Calculated properties

compound	symmetry	case	method	remark	isotropic ²⁷Al hyperfine coupling a [MHz]	axial ²⁷Al hyperfine coupling b (A∥ = a + 2b) [MHz]
wurtzite aluminum nitride	P63mc, #186	Zr–Ti defect pair (Zr_Al–Ti_Al), charge 0, spin 1, about Cs symmetry, nucleus: Al with 4 N at 1.86 to 1.89 Å, 5.46 Å from the atom with the most spin, mean of 2 alike	r²SCAN on HSE06 geometries	the ground state is unsure; the isotropic part lacks core polarization	6.38	0.49
theta-aluminum oxide	-	Mg–F defect pair (Mg_Al–F_O), charge +1, spin 1/2, on the O site with 3 Al at a mean 1.83 Å and the Al site with 6 O at a mean 1.93 Å, about C1 symmetry, nucleus: Al with 6 O at 1.87 to 1.98 Å, 1.98 Å from the atom with the most spin	r²SCAN on HSE06 geometries	HSE06, which gave the structure, may spread the hole too far; the isotropic part lacks core polarization	-13.3	0.60
ordered Hf0.5Zr0.5O2	Pc, #7	Sc–Al defect pair (Sc_Hf–Al_Zr), polar orthorhombic phase, Hf and Zr in alternate (001) planes, charge -1, spin 1/2, about C1 symmetry, nucleus: Al with 6 O at 1.92 to 2.00 Å, part of the defect, 1.94 Å from the atom with the most spin	r²SCAN on HSE06 geometries	this charge is never the stable one; the isotropic part lacks core polarization	-25.2	0.84
HfO2	Pca21	Al on Hf's site next to F on O's site, charge -1, spin 1/2, on the O site with 3 Hf at a mean 2.10 Å, about C1 symmetry, nucleus: Al with 5 O at 1.89 to 2.00 Å and 1 F at 1.94 Å, part of the defect, 3.94 Å from the atom with the most spin	hybrid DFT (HSE06)	this charge is never the stable one; the electron may be partly the host's own; the isotropic part lacks core polarization	-1.20	-0.34